Calculated properties

## famatinite-type Cu₃AsSe₄
r²SCAN results
Λ at κ_cum/κL = 0.5 (r2SCAN phonon BTE, 300 K): 69.9 nm
four-phonon scattering fraction for heat-carrying modes at 300 K from the Boltzmann transport equation with r2SCAN: 13.7 %

## Zr₃Al₂O (space group P4₁32, cubic)
r²SCAN results
Λ at κ_cum/κL = 0.5 (r2SCAN phonon BTE, 300 K): 68.2 nm
four-phonon scattering fraction for heat-carrying modes at 300 K from the Boltzmann transport equation with r2SCAN: 1.9 %

## Cu₂GaS₃ (space group Cc, monoclinic)
r²SCAN results
Λ at κ_cum/κL = 0.5 (r2SCAN phonon BTE, 300 K): 247.1 nm
four-phonon scattering fraction for heat-carrying modes at 300 K from the Boltzmann transport equation with r2SCAN: 14.8 %

## GeSiTe₃ (space group P3̄1m, trigonal)
r²SCAN+rVV10 results
Λ at κ_cum/κL = 0.5 (r2SCAN phonon BTE, 300 K): 30.3 nm
four-phonon scattering fraction for heat-carrying modes at 300 K from the Boltzmann transport equation with r2SCAN: 6.0 %

## LiNiMnO₄ (space group Imma, orthorhombic)
r²SCAN results
Λ at κ_cum/κL = 0.5 (r2SCAN phonon BTE, 300 K): 66.0 nm
four-phonon scattering fraction for heat-carrying modes at 300 K from the Boltzmann transport equation with r2SCAN: 2.5 %

## InAsS4 (space group P2/m)
r²SCAN+rVV10 results
Λ at κ_cum/κL = 0.5 (r2SCAN phonon BTE, 300 K): 33.9 nm
four-phonon scattering fraction for heat-carrying modes at 300 K from the Boltzmann transport equation with r2SCAN: 6.0 %

## K₂Cd₃GeP₄ (space group Cm, monoclinic)
r²SCAN results
Λ at κ_cum/κL = 0.5 (r2SCAN phonon BTE, 300 K): 9.3 nm
four-phonon scattering fraction for heat-carrying modes at 300 K from the Boltzmann transport equation with r2SCAN: 15.2 %

## Pb₂Bi₂Te₄S (space group P3̄m1, trigonal)
r²SCAN+rVV10 results
Λ at κ_cum/κL = 0.5 (r2SCAN phonon BTE, 300 K): 14.9 nm
κL (avg., isotopically pure, 300 K, r2SCAN-BTE): 0.90 W/m·K
four-phonon scattering fraction for heat-carrying modes at 300 K from the Boltzmann transport equation with r2SCAN: 13.0 %
lattice thermal conductivity along the most conductive direction at 300 K (BTE, r2SCAN): 1.09 W/m·K

## nickel chlorostannate (NiSnCl₆) (space group P3̄1c, trigonal)
r²SCAN+rVV10 results
Λ at κ_cum/κL = 0.5 (r2SCAN phonon BTE, 300 K): 28.0 nm
four-phonon scattering fraction for heat-carrying modes at 300 K from the Boltzmann transport equation with r2SCAN: 7.9 %

## PbCu₂FeSe₄ (space group I4̄2m, tetragonal)
r²SCAN results
Λ at κ_cum/κL = 0.5 (r2SCAN phonon BTE, 300 K): 53.1 nm
four-phonon scattering fraction for heat-carrying modes at 300 K from the Boltzmann transport equation with r2SCAN: 14.5 %

## AgZn₂InPo₄ (space group I4̄2m, tetragonal)
r²SCAN results
Λ at κ_cum/κL = 0.5 (r2SCAN phonon BTE, 300 K): 69.9 nm
four-phonon scattering fraction for heat-carrying modes at 300 K from the Boltzmann transport equation with r2SCAN: 30.7 %

## SnTe2 (space group P-3m1)
r²SCAN+rVV10 results
Λ at κ_cum/κL = 0.5 (r2SCAN phonon BTE, 300 K): 13.7 nm
four-phonon scattering fraction for heat-carrying modes at 300 K from the Boltzmann transport equation with r2SCAN: 7.0 %

## MnGa2S4 (space group I-4)
r²SCAN results
Λ at κ_cum/κL = 0.5 (r2SCAN phonon BTE, 300 K): 122.9 nm
four-phonon scattering fraction for heat-carrying modes at 300 K from the Boltzmann transport equation with r2SCAN: 9.1 %

## CaGd₂Te₄ (space group P2/m, monoclinic)
r²SCAN results
Λ at κ_cum/κL = 0.5 (r2SCAN phonon BTE, 300 K): 26.5 nm
four-phonon scattering fraction for heat-carrying modes at 300 K from the Boltzmann transport equation with r2SCAN: 8.0 %

## ScTe₄ (space group P4/mcc, tetragonal)
r²SCAN+rVV10 results
Λ at κ_cum/κL = 0.5 (r2SCAN phonon BTE, 300 K): 31.7 nm
four-phonon scattering fraction for heat-carrying modes at 300 K from the Boltzmann transport equation with r2SCAN: 8.9 %

## Hg₂Ge₂AsP₃ (space group C2, monoclinic)
r²SCAN results
Λ at κ_cum/κL = 0.5 (r2SCAN phonon BTE, 300 K): 59.7 nm
Γ_4ph/Γ_total of heat-carrying phonons (r2SCAN, 300 K): 19.6 %

## Ce6PaO12 (space group R-3)
r²SCAN results
Λ at κ_cum/κL = 0.5 (r2SCAN phonon BTE, 300 K): 53.7 nm
four-phonon scattering fraction for heat-carrying modes at 300 K from the Boltzmann transport equation with r2SCAN: 3.5 %

## Gd₄Te₇ (space group P4̄m2, tetragonal)
r²SCAN results
Λ at κ_cum/κL = 0.5 (r2SCAN phonon BTE, 300 K): 10.5 nm
four-phonon scattering fraction for heat-carrying modes at 300 K from the Boltzmann transport equation with r2SCAN: 8.4 %
relative increase in r²SCAN κ_lat at T = 300 K on removing phonon-isotope scattering: 1.66 %

## Mg₂ScCr₃Se₈ (space group R3̄m, rhombohedral)
r²SCAN results
Λ at κ_cum/κL = 0.5 (r2SCAN phonon BTE, 300 K): 142.5 nm
four-phonon scattering fraction for heat-carrying modes at 300 K from the Boltzmann transport equation with r2SCAN: 5.9 %

## FeAl₂Se₄ (space group P3̄m1, trigonal)
r²SCAN+rVV10 results
Λ at κ_cum/κL = 0.5 (r2SCAN phonon BTE, 300 K): 26.5 nm
four-phonon scattering fraction for heat-carrying modes at 300 K from the Boltzmann transport equation with r2SCAN: 12.5 %

## Ge₅Te₆ (space group R3̄m, rhombohedral)
r²SCAN+rVV10 results
Λ at κ_cum/κL = 0.5 (r2SCAN phonon BTE, 300 K): 10.3 nm
four-phonon scattering fraction for heat-carrying modes at 300 K from the Boltzmann transport equation with r2SCAN: 12.3 %